DFT results

Crystal & Space group & Case & Method & Remark & Result \\
\hline
monoclinic ordered Lu$_{2}$Te$_{2.5}$S$_{0.5}$ & Pm, monoclinic & - & r2SCAN meta-GGA & - & hole mass (harmonic mean over directions) 0.304 m_e; highest zone-centre vibration of the computed cell 257.3 cm⁻¹; energy of mixing from Lu2Te3 and Lu2S3 in the P21/m structure 8.686 meV/atom \\
orthorhombic Al$_{5}$N$_{3}$PAs & Imm2, orthorhombic & - & PET-OMAD-S (machine-learned potential) & - & formation energy -0.84 eV/atom \\
monoclinic ordered PbSnSeTe$_{0.5}$S$_{0.5}$ & Cm, monoclinic & - & DFT (PBEsol) & doubtful: this method may have relaxed the cell to another structure than the given one & lowest optical phonon at the zone centre (negative if imaginary) 32.27 cm⁻¹ \\
tetragonal VNbF$_{6}$ & I4/mmm, tetragonal & uniaxial strain ε = -0.5% along [110] & HSE06 hybrid DFT & doubtful & computed band gap 2.20 eV \\